Calculated properties

bare anatase TiO2(101), ordered monolayer of the carboxylic acid C12H22O2 (R-COOH → RCOO* + H*, R = undec-10-enyl, H* on a surface anion), 5.17 molecules per nm², 2 per cell | rev-vdW-DF2 (remark: not checked against measurements) | reaction energy per molecule (from the uncoated surface and the gas, negative if favourable): -1.95 eV | reaction energy per area (from the uncoated surface and the gas, negative if favourable): -10.1 eV/nm²
polar orthorhombic (Pca21) HfO2 with La on 3.12% of the cation sites, Y on 3.12% of the cation sites and compensating vacancies on 1.56% of the O sites, stress-free, one quasi-random Hf30LaYO63 cell | LDA (remark: not checked against measurements) | lattice constant a: 5.200 Å | lattice constant b: 4.993 Å | lattice constant c: 5.030 Å
H3O⁺-mediated hydrolytic cleavage of the Si–Si bond in the silicon model cluster SiF3-SiH3 in aqueous acid, 3 additional explicit water molecules, 1 M etchant, associative mechanism | ωB97M-V/C-PCM//B3LYP-D4 (remark: this method missed its lab check; probably too high, as the hydronium must stay beside the bond) | Gibbs energy of the reactant complex relative to the separated reactants (25 °C): 43.8 kJ/mol | Gibbs energy of the first transition state relative to the separated reactants (Si-O forms and H transfer, 25 °C): 112.8 kJ/mol | Gibbs energy of the intermediate relative to the separated reactants (adduct, 25 °C): 89.0 kJ/mol | Gibbs energy of the second transition state relative to the separated reactants (Si-Si breaks and H transfer, 25 °C): 202.8 kJ/mol | Gibbs energy of the product complex relative to the separated reactants (25 °C): -50.2 kJ/mol
ruthenium volume diffusion in crystalline fcc iridium | PBEsol (remark: the same calculation in r2SCAN missed its lab check) | energy of the substitutional Ru above the most stable state of Ru there: 0.00 eV
rutile TiO2 with 1 In for Ti and 1 Cl for O in 16 formula units, lowest arrangement found, stress-free, space group Cm, the ideal rutile cell's axes a ≤ b, single domain at 0 K and fixed strain | PBEsol (remark: the same calculation in r2SCAN+rVV10 missed its lab check; the rutile cell can't hold a distortion that may lower it; a very soft mode makes the permittivity uncertain along one axis; the cell is polar, so this may be a frozen ferroelectric's response; undoped rutile TiO2 comes out much too soft) | lowest principal static permittivity: 37.1 | middle principal static permittivity: 146 | highest principal static permittivity: 530
sapphire (alumina), V_O-F_O pair, net spin moment: 1 μB for charge 0, 0 μB for charge -1 | DD-r2SCAN | mass-weighted displacement ΔQ between the charge states (0/-1): 1.58 amu^½ Å | largest displacement of an atom between the charge states (0/-1): 0.17 Å
baddeleyite (zirconia), vanadium dopant on a zirconium site, charge -2, spin 3/2, about C1 symmetry, nucleus: V with 6 O at 2.05 to 2.30 Å, part of the defect and with the most spin | r2SCAN on HSE06 geometries | net spin on the atom (in its Voronoi cell): 2.612 electrons
gaseous Hf(OMe)4(OH2), name: aquatetramethoxohafnium | G0W0@ωB97X-D3(BJ)//ωB97X-D3(BJ) (remark: not checked against measurements) | binding energy of occupied level 13 (counted from the highest, with levels of like energy grouped): 21.6 eV | binding energy of occupied level 14 (counted from the highest, with levels of like energy grouped): 29.7 eV | binding energy of occupied level 15 (counted from the highest, with levels of like energy grouped): 33.0 eV
low-cristobalite SiO2(101) with 4.9 single silanol groups per square nanometre, reaction O-SbCl2* + Sb(SiMe3)3 → O-SbCl(Sb(SiMe3)2)* + SiMe3Cl (ligand swap with a co-reactant; following O-H* + SbCl3 → O-SbCl2* + HCl; the grafted Sb is bonded to one O of the surface), A = 1.63 nm² per surface cell | RPBE//r2SCAN+rVV10 (remark: not checked against measurements) | adsorption energy before reaction (negative if bound): 0.48 eV | reaction energy (from the separated reactants to the separated products): -0.42 eV | reaction energy (from the separated reactants to the adsorbed products, before desorption): -0.04 eV | desorption energy of the gaseous product: -0.38 eV
amorphous In-Ga mixed oxide with a molar In-to-Ga ratio of 1:2, O atom (bonded to 3 Ga; 3.34 Å from the defect) at an O vacancy holding one H (charge +1; as H on metal; the missing O was bonded to 1 In and 3 Ga; nearest metals Ga at 1.9 Å, Ga at 1.9 Å, Ga at 2.2 Å, In at 2.3 Å and Ga at 3.4 Å) | HSE06 on r2SCAN geometries (remark: such values missed their lab check; a learned potential made the glass) | quadrupole coupling C_Q of ¹⁷O: 4.72 MHz
amorphous oxide with a metal composition of In:Ga:Zn = 1:3:2, In atom (neighbours O at 2.03, 2.14, 2.16, 2.23 and 2.24 Å; nearest metal Ga at 2.95 Å; 2.18 Å from the defect) at an O vacancy (charge +2; the missing O was bonded to 2 In and 1 Ga; nearest metals In at 2.2 Å, Ga at 2.8 Å, In at 3.0 Å, Zn at 3.2 Å and Ga at 3.3 Å) | LAK ΔSCF on r2SCAN geometries (remark: not checked against measurements; a learned potential made the glass; without the cell's charged background, about 0.2 eV higher per unit of positive charge) | core-level In 3d binding-energy shift (relative to its element's mean in the defect-free film): 0.66 eV
Zn(C2H5)2 adsorbed on Rh(111) precovered with 1.3 hfac per nm², 1.57 nm² cell, hfac: hexafluoroacetylacetonate | optB88-vdW//rev-vdW-DF2 (remark: the same calculation in rev-vdW-DF2 missed its lab check on clean surfaces; an adsorbed state may be short-lived; it may split as it lands) | adsorption energy (negative if bound): -1.32 eV
intermetallic Ni2Al3 [P-3m1], solute Cu atoms, Δμ_i ≤ 0 and vacancy E_f ≥ 0 as the only bounds on the rich limits, no limits from other compounds | optB86b-vdW on r2SCAN geometries (remark: the same calculation in r2SCAN missed its lab check) | equilibrium activation energy of diffusion by Ni vacancies, from its most stable site (Ni-rich): 5.16 eV | equilibrium activation energy of diffusion by Ni vacancies, from its most stable site (Al-rich): 3.02 eV
HCl-mediated Si–N bond cleavage in the Si(NH2)2F-NHSiH3 cluster model of SiN_x in water, explicit solvation by 3 extra waters, 1 molar etchant in preassociated form, associative channel | PBE0-D3(BJ)/SMD//B3LYP-D4 (remark: this method missed its lab check; probably overstates the barrier, as another protonated group would leave first; another of the molecules may react from a side branch more easily; ωB97M-V's Si-N barriers are far below those from measured etch rates) | Gibbs energy barrier at 25 °C (largest rise from the reactants or any minimum reached first): 75.3 kJ/mol | log10 of the Eyring rate per bond in s⁻¹ (25 °C, 1 mol/L of preassociated etchant): -0.4
gallium nitride, N_i-B_Ga pair, charge +3, Cs symmetry, atom: the defect's B, with 3 N as neighbours | r2SCAN | on-site force constant (stiffest axis, with all other atoms held): 39.6 eV/Å² | on-site force constant (middle axis, with all other atoms held): 39.1 eV/Å² | on-site force constant (softest axis, with all other atoms held): 15.9 eV/Å²
interstitial O near the interface of orthorhombic Hf0.5Zr0.5O2(100) on amorphous SiO2, 3.0 Å into the orthorhombic Hf0.5Zr0.5O2 from interface 2, bonded to 1 Hf + 2 Zr at charge +1, bonded to 1 Hf + 2 Zr at charge -2 | HSE06 (remark: one site in one model; the defect moves or rebonds away from this site) | net spin moment (charge state 0): 0.00 μB | length of the O atom's shortest bond, to Zr (charge state 0): 2.028 Å | intrinsic atomic orbital (IAO) charge of the O atom (charge state 0): -0.79 e
complex of one oxygen vacancy and added NH near the boundary between an amorphous SiO2 film and the underlying amorphous InGaZnO4 (atomistic model 2), within non-crystalline InGaZnO4, 6.6 Å from interface no. 1 | HSE06 (remark: one site in one model; the passivant doesn't stay bonded at the defect; its depth differs with its charge; not checked against measurements) | binding energy (positive if bound) relative to a free NH radical (charge +1 before and after): 4.54 eV
LaF3(0001), ligand transfer F* + B(CH3)3 → CH3* + BF(CH3)2, which hands CH3 to a top La atom (originally bonded to 9 F), 1.33 nm² cell | transition-state theory on RPBE//r2SCAN+rVV10 (remark: r2SCAN+rVV10 missed its lab check on barriers; a higher saddle may lie on the way; a lower path may exist; the barrier may be largely the molecule's release from another site; the saddle covers only a later part of the step) | log10 of the rate of crossing the barrier in s⁻¹ (from the gas at 1 Torr, per free site, 150 °C): -26.9 | log10 of the rate of crossing the barrier in s⁻¹ (from the gas at 1 Torr, per free site, 250 °C): -21.6 | log10 of the rate of crossing the barrier in s⁻¹ (from the gas at 1 Torr, per free site, 350 °C): -18.1
zinc diffusion along the CSL heterointerface of Ru(0001) and Ti-terminated TiN(111), 16:13 heterointerface supercell, azimuthal angle 13.9°, misfit strain of 0.3% and 0.3% accommodated in TiN | RPBE (remark: the same calculation in r2SCAN missed its lab check; an idealized interface) | energy of the substitutional Zn above the most stable state of Zn there: 0.00 eV | energy of the pair of substitutional Zn and a vacancy on Ru sites above the most stable state of Zn there: 1.39 eV
CH3N(ads) → CH3(ads) + N(ads) on Al/Cu-terminated η2-CuAl(001) in the b < c < a axis setting | rev-vdW-DF2 (remark: this method missed its lab check) | activation barrier from the adsorbed reactant: 1.90 eV
amorphous Ga-Zn mixed oxide with a molar Ga-to-Zn ratio of 5:1, O atom (bonded to 3 Ga; 3.89 Å from the defect) at interstitial H (charge -1; as a hydroxyl; nearest metals Zn at 2.5 Å, Ga at 2.5 Å, Ga at 2.5 Å, Ga at 2.6 Å and Ga at 2.8 Å) | HSE06 on r2SCAN geometries (remark: such values missed their lab check; a learned potential made the glass; metals trap two of the electrons; includes a lasting rearrangement of the glass) | quadrupole coupling C_Q of ¹⁷O: 6.12 MHz
monoclinic HfO2 [P21/c], Os on Hf's site, charge 0, spin 1, about C1 symmetry, nucleus: Os with 6 O at 1.94 to 2.17 Å, part of the defect and with the most spin | DD-PBE0 on HSE06 geometries (remark: transition-metal guests' couplings missed their lab check; the orbital term is left out, and may be large; the isotropic part lacks core polarization) | axial ¹⁸⁹Os hyperfine coupling b (A∥ = a + 2b): -43.4 MHz
layered hexagonal Zn0.67Mg0.33O, held flat, with Sc substituted on 12.5% of cation sites and 6.25% of cation sites left vacant for charge compensation, fully relaxed, single Zn23Mg16Sc6O48 SQS | r2SCAN+rVV10 | effective coordination number of Zn: 4.5 | mean bond length of Zn: 2.031 Å | effective coordination number of Mg: 4.6 | mean bond length of Mg: 2.025 Å | effective coordination number of Sc: 4.7 | mean bond length of Sc: 2.036 Å
amorphous In2O3, O atom (bonded to 4 In; 3.98 Å from the defect) at an O vacancy holding one H (charge +1; as H on metal; the missing O was bonded to 4 In; nearest metals In at 2.3 Å, In at 2.4 Å, In at 2.5 Å, In at 2.5 Å and In at 3.0 Å) | r2SCAN (remark: not checked against measurements; a learned potential made the glass; without the cell's charged background, about 0.2 eV higher per unit of positive charge; with the core hole its sign may differ) | initial-state O 1s binding-energy shift (relative to its element's mean in the defect-free film): 0.72 eV | initial-state O 1s binding-energy shift (relative to the same atom without the defect): 0.16 eV